DFT results

reaction Al(C$_{2}$H$_{5}$)$_{3}$* → Al(C$_{2}$H$_{5}$)$_{2}$* + C$_{2}$H$_{5}$* on Al/Rh-terminated RhAl(110) precovered with 3.0 CH$_{2}$CHCH$_{2}$ per nm², cell cross-section 1.01 nm^2 / harmonic transition-state theory on RPBE//rev-vdW-DF2 (remark: it may split as it lands; the barrier may be too high, as the path starts above the reactants' lowest state; no saddle was found on the path; may be too fast, as any rise to the separated fragments isn't counted; the reactant is unbound in this method, so this means little) / log10 of the forward rate coefficient in s⁻¹ at 200 °C 4.4 / log10 of the forward rate coefficient in s⁻¹ at 300 °C 5.8 / log10 of the forward rate coefficient in s⁻¹ at 400 °C 6.9
reaction Hf(NH3)Cp2Cl2* → Hf(NH2)Cp2Cl2* + H* on Hf/N-terminated HfN(100) / harmonic transition-state theory on rev-vdW-DF2 (remark: this method missed its lab check on barriers; the barrier may be far too high, as the path may not begin at the reactant's lowest pose; only an estimate, as no saddle converged) / log10 of the forward rate coefficient in s⁻¹ at 200 °C 8.4 / log10 of the forward rate coefficient in s⁻¹ at 300 °C 9.2 / log10 of the forward rate coefficient in s⁻¹ at 400 °C 9.7
H loss from cyclo[C(CH$_{3}$)(O)CHCHCHCH]* to the surface, giving cyclo[C(CH$_{3}$)(O)CHCCHCH]* + H*, on Rh(100) / harmonic transition-state theory on r²SCAN+rVV10//rev-vdW-DF2 (remark: the same calculation in rev-vdW-DF2 missed its lab check on barriers) / log10 of the forward rate coefficient in s⁻¹ at 200 °C 5.4 / log10 of the forward rate coefficient in s⁻¹ at 300 °C 6.8 / log10 of the forward rate coefficient in s⁻¹ at 400 °C 7.8 / log₁₀(k_−1/s⁻¹), reverse step, per site with θ = 1 for each reacting adsorbate, T = 300 °C 8.6
*CH$_{3}$OH → *CH$_{2}$OH + *H on Ir(211) predosed with fluorine to 12.8 atoms nm⁻², cell cross-section 1.09 nm^2 / harmonic transition-state theory on RPBE//rev-vdW-DF2 / log10 of the forward rate coefficient in s⁻¹ at 200 °C 4.2 / log10 of the forward rate coefficient in s⁻¹ at 300 °C 5.6 / log10 of the forward rate coefficient in s⁻¹ at 400 °C 6.6 / log₁₀(k_−1/s⁻¹), reverse step, per site with θ = 1 for each reacting adsorbate, T = 300 °C 10.3
bimolecular surface reaction of Al(CH$_{3}$)$_{3}$ and MoCl$_{5}$ adsorbates to Al(CH$_{3}$)$_{3}$Cl and MoCl$_{4}$ adsorbates on the (111) face of molybdenum / harmonic transition-state theory on rev-vdW-DF2 (remark: this method missed its lab check on barriers; only an estimate, as no saddle converged; further bonds break past the saddle) / lg(k$_{f}$/s⁻¹) at 200 °C, site-normalised, unit coverages 4.2 / lg(k$_{f}$/s⁻¹) at 300 °C, site-normalised, unit coverages 6.1 / lg(k$_{f}$/s⁻¹) at 400 °C, site-normalised, unit coverages 7.4 / log₁₀(k_−1/s⁻¹), reverse step, per site with θ = 1 for each reacting adsorbate, T = 300 °C 13.1
reaction Al(CH3)* → Al* + CH3* on Al/Ir-terminated IrAl(110) precovered with 9.8 Al per nm², cell cross-section 1.02 nm^2 / harmonic transition-state theory on RPBE//rev-vdW-DF2 (remark: an adsorbed state may be short-lived; the search may have missed a lower arrangement of the layer) / log10 of the forward rate coefficient in s⁻¹ at 200 °C 8.5 / log10 of the forward rate coefficient in s⁻¹ at 300 °C 9.2 / log10 of the forward rate coefficient in s⁻¹ at 400 °C 9.7
H$_{2}$* dissociation to 2 H* on Al$_{3}$Ta(110) (Al-terminated, 6.5 I/nm² precoverage), cell cross-section 1.4 nm^2 / harmonic transition-state theory on optB88-vdW//rev-vdW-DF2 (remark: the same calculation in rev-vdW-DF2 missed its lab check on clean surfaces' barriers; the layer has a lower arrangement that the search missed; the layer rearranges into a higher form than its reference, and a lower one may exist; the saddle is mainly another motion than the bond's breaking) / log10 of the forward rate coefficient in s⁻¹ at 200 °C 1.7 / log10 of the forward rate coefficient in s⁻¹ at 300 °C 3.2 / log10 of the forward rate coefficient in s⁻¹ at 400 °C 4.2 / log10(s$_{r}$) at 300 °C, with s$_{r}$ the reactive sticking coefficient without blocking by the layer -8.4
the reaction H2O* → OH* + H* on Al/Cu-terminated θ-CuAl2(101) / harmonic transition-state theory on optB88-vdW//rev-vdW-DF2 (remark: the same calculation in rev-vdW-DF2 missed its lab check on barriers) / log10 of the forward rate coefficient in s⁻¹ at 200 °C 10.2 / log10 of the forward rate coefficient in s⁻¹ at 300 °C 10.6 / log10 of the forward rate coefficient in s⁻¹ at 400 °C 11.0 / log₁₀(k_−1/s⁻¹), reverse step, per site with θ = 1 for each reacting adsorbate, T = 300 °C 1.7 / log10 of the reactive sticking coefficient at 300 °C -0.6